Crystal & Symmetry & System & Functional & Remark & Surface energy [J/m2] \\
\hline
ScTi₂B₆(11-26) surface & P6/mmm & - & r²SCAN & - & 3.25 \\
AgGeSbSe₃(010) surface & P2₁/c & - & r²SCAN & - & 0.10 \\
Rb2BeSnTe4 & Fddd & (011) surface & r2SCAN+rVV10 & - & 0.16 \\
aluminum orthoborate (AlBO₃) & C2/c & (20-1) facet & r²SCAN & - & 1.24 \\
Rb₂As₃(201) surface & Fddd & - & r²SCAN & - & 0.21 \\
YCu₂Zn(10-16) surface & P6₃/mmc & - & r²SCAN & - & 1.35 \\
Po₅Te₄I(10-1) surface & C2/m & - & r2SCAN+rVV10 & - & 0.25 \\
Sn₄Sb(111) surface & C2/m & - & r²SCAN & - & 0.36 \\
BaSr₃In₆Ga₂Ge₁₅(01-12) surface & R3 & - & r²SCAN & perhaps lowered by a distortion & 0.69 \\
TlGa₂I₃(001) surface & P2₁/m & - & r2SCAN+rVV10 & - & 0.27 \\
BeZnSb4 & P41 & (104) surface & r²SCAN & may be polar & 0.54 \\
CdZnGeSe4 & I-4 & (121) surface & r²SCAN & - & 0.38 \\